{"compound": "Mo(110) at a terrace loading of 3.6 Cl/nm²", "system": "etch step *MoO2 + *Cl → MoO2Cl(g) (the Mo is an adatom, and takes Cl from the terrace), 1.12 nm^2 surface supercell", "method": "RPBE//r2SCAN+rVV10", "remark": "not checked against measurements; the open-shell product is less sure", "E_rxn to the isolated products [eV]": 3.69, "energy of the desorbed gaseous product relative to its adsorbed state [eV]": 3.64, "negative of the adsorption energy of the gaseous product in its most stable adsorbed form found [eV]": 3.67}
{"compound": "a-SiCN:H with 39 at.% H (modeled as Si₃₆N₂₂C₂₈H₅₄)", "system": "reaction Si-N + HBr → Si-Br + H-N of one molecule with one Si-N bond, one scissile bond (1.76 Å, chosen for a low TS), attacked Si center bonded to 1 H, 1 N and 2 C, leaving-group N to 3 Si at 112° and 128° to the scissile bond", "method": "PBE0-D3(BJ) on r2SCAN+rVV10 geometries", "remark": "the same calculation in r2SCAN+rVV10 missed its lab check on reaction energies; the glass is a bond-switching model", "net reaction energy E_rxn (reference: molecule in vacuum and empty glass matrix, negative values favorable) [eV]": -0.27}